First-principles data

Task: estimate the HSE06 result for Ca2AuP [P21/m].
Answer: calculated smallest direct gap 1.38 eV, calculated band gap in the presence of spin-orbit coupling 0.86 eV and calculated direct gap Eg,dir with spin-orbit coupling included 1.35 eV

Task: estimate the r2SCAN+rVV10 result for C7H5Cl3O [P21/c].
Answer: formation energy from the elements -0.18 eV/atom

Task: estimate the r2SCAN result for hexagonal SrPt3ZnB [P6/mmm].
Answer: interband part of Im ε(ω) at a photon energy of 3 eV 8.9 and interband part of Im ε(ω) at a photon energy of 5 eV 6.2

Q: What does r2SCAN give for orthorhombic Ti3NiC [Cmcm]?
A: The formation energy from the elements is -0.60 eV/atom.

Q: What does r2SCAN+rVV10 give for RbLaMgCl6 [P-31c]?
A: The centre of gravity of the occupied Cl 3p states with respect to the top of the valence band is -0.84 eV.

Q: What does r2SCAN give for Fe3ZnSb12 [R-3]?
A: The Sb 5p electron count per atom (filled states) is 3.3 and the normalized first moment of the occupied Sb 5p projected density of states about EF is -3.17 eV.

Q: What does r2SCAN give for monoclinic Fe4RhIr [C2/m]?
A: The elastic stiffness C46 is 2.5 GPa.

Task: estimate the r2SCAN result for orthorhombic Rb3Rh2O4 [Cmcm].
Answer: Rb 4p electron count per atom (filled states) 5.9, centre of gravity of the occupied Rb 4p states with respect to the top of the valence band -11.11 eV, Rh 4d electron count per atom (filled states) 7.5, centre of gravity of the occupied Rh 4d states with respect to the top of the valence band -2.48 eV, O 2p electron count per atom (filled states) 5.0 and centre of gravity of the occupied O 2p states with respect to the top of the valence band -3.54 eV

Task: estimate the r2SCAN result for monoclinic Sr2Ca2IrO6 [C2].
Answer: elastic stiffness C11 209 GPa, elastic stiffness C12 94.3 GPa, elastic stiffness C13 63.5 GPa, elastic stiffness C22 160 GPa, elastic stiffness C23 82.7 GPa and elastic stiffness C33 189 GPa

Task: estimate the r2SCAN result for Laves phase U2Fe3Ge [P6_3/mmc].
Answer: Ge 4s electron count per atom (filled states) 1.2, normalized first moment of the occupied Ge 4s projected density of states about EF -9.43 eV, Ge 4p electron count per atom (filled states) 2.9 and normalized first moment of the occupied Ge 4p projected density of states about EF -3.51 eV

Q: What does r2SCAN give for rhombohedral Hf2Co3Ru [R-3m]?
A: The interband part of Im ε(ω) at a photon energy of 0.5 eV is 63, the interband part of Im ε(ω) at a photon energy of 0.75 eV is 54, the interband part of Im ε(ω) at a photon energy of 1 eV is 53, the interband part of Im ε(ω) at a photon energy of 1.25 eV is 43, the interband part of Im ε(ω) at a photon energy of 1.5 eV is 33 and the interband part of Im ε(ω) at a photon energy of 2 eV is 31.

Q: What does r2SCAN+rVV10 shifted to the HSE06 gap give for triclinic C14H16F3NO2 [P-1]?
A: The direct absorption onset at α = 1 μm⁻¹ is 5.42 eV, the calculated absorption threshold measured from the band-gap energy is 0.08 eV, the direct absorption onset at α = 10 μm⁻¹ is 5.43 eV, the direct optical absorption coefficient α at λ = 589 nm is 0.00 per μm and the theoretical maximum power conversion efficiency of a 0.5 μm thick solar cell from direct absorption is 0.0 %.

Task: estimate the r2SCAN result for orthorhombic ScZr2Ni3Al3 [Amm2].
Answer: elastic stiffness C11 161 GPa, elastic stiffness C12 125 GPa, elastic stiffness C13 124 GPa, elastic stiffness C22 218 GPa, elastic stiffness C23 71.5 GPa and elastic stiffness C33 219 GPa

Task: estimate the r2SCAN+rVV10 result for hexagonal TaWSe4 [P-6m2].
Answer: Ta-site Vzz -17.0 ×10²¹ V/m², ηQ(Ta) 0.00, magnitude of CQ(Ta) 1300 MHz, maximum tantalum nuclear quadrupole resonance (NQR) frequency 279 MHz, W-site Vzz -19.1 ×10²¹ V/m² and ηQ(W) 0.00

Task: estimate the r2SCAN+rVV10 result for orthorhombic Rb5CeO4 [Cmmm].
Answer: formation energy from the elements -1.87 eV/atom

Q: What does r2SCAN give for tetragonal Mn2NiAuN [P4/mmm]?
A: The interband part of Im ε(ω) at a photon energy of 3 eV is 12 and the interband part of Im ε(ω) at a photon energy of 5 eV is 7.5.